{"formula": "tetragonal Be2SiAs2I2", "sg": "P-4m2", "xc": "HSE06+D3", "net magnetic moment μ [μ_B/atom]": 0.0}
{"formula": "Ta9P", "sg": "P4/nmm", "xc": "r2SCAN+rVV10", "E_f [eV atom⁻¹]": -0.2}
{"formula": "orthorhombic ErPdGa2", "sg": "Cmcm", "xc": "r2SCAN", "E_f [eV atom⁻¹]": -0.9}
{"formula": "trigonal Eu2O2S", "sg": "P-3m1", "xc": "r2SCAN", "elongation of the equilibrium crystal shape": 1.18, "Wulff shape flatness": 1, "area-averaged γ of the equilibrium crystal shape (ECS) [J/m²]": 0.72, "formation energy of a 5 nm nanoparticle [eV atom⁻¹]": -2.727, "A({0001})/A_total from the Wulff construction [%]": 9}
{"formula": "trigonal LiBaHTe", "sg": "P3m1", "case": "compare: mixture", "xc": "RPBE", "volume calculated with the RPBE functional [Å^3/atom]": 25.13, "E_form (GGA-RPBE) [eV atom⁻¹]": -1.054}
{"formula": "monoclinic LiMg3NbO6", "sg": "C2", "xc": "r2SCAN+rVV10", "calculated band gap [eV]": 3.8}
{"formula": "bromine on the (111) silicon face of zinc-blende SiC with −2.5% applied strain", "xc": "PBEsol", "remark": "counted from the hydrogen-terminated face", "surface stress change Δτ [N/m]": -11.4}
{"formula": "rhombohedral Al2SeS2(0001) surface", "sg": "R-3m", "xc": "r2SCAN+rVV10", "γ_surf [J/m²]": 0.1}
{"formula": "cubic Pt3PbH", "sg": "Pm-3m", "xc": "r2SCAN+rVV10", "net magnetic moment μ [μ_B/atom]": 0.0}
{"formula": "orthorhombic UO2Br2", "sg": "Pnma", "xc": "r2SCAN", "E_f [eV atom⁻¹]": -2.4, "experiment": "UO2Br2 (phase not stated): formation enthalpy -276.6 kcal/mol (298 K)"}
{"formula": "orthorhombic Tl2SnO3(100) surface", "sg": "Cmcm", "xc": "r2SCAN", "VBM depth below vacuum [eV]": 4.6}
{"formula": "Ta5Ni6Sn6", "sg": "Cm", "xc": "r2SCAN", "energy relative to competing phases [meV/atom]": 11, "electronic DOS g(E_F) [per eV per atom]": 0.29}
{"formula": "rhombohedral CsICl2", "sg": "R-3m", "xc": "r2SCAN+rVV10", "hole self-trapping energy [eV]": 0.30, "self-trapped hole (STH) level above E_v [eV]": 0.89}
{"formula": "triclinic CrUO5(SO4)", "sg": "P-1", "case": "(110)-oriented surface", "xc": "r2SCAN+rVV10", "IE (semilocal DFT) [eV]": 8.58, "electron affinity (semilocal DFT) [eV]": 6.53}
{"formula": "hexagonal Ir6Sn5B2(10-10) surface", "sg": "P-62m", "xc": "r2SCAN", "vacuum work function [eV]": 4.7}
{"formula": "4H-SiC crystal grown at 1625 °C (anion share 0.9) with Al incorporated at 10^18.4 cm⁻³", "xc": "r2SCAN", "log10 p (cm^-3)": 17.75, "supersaturation Δμ [eV]": -1.18}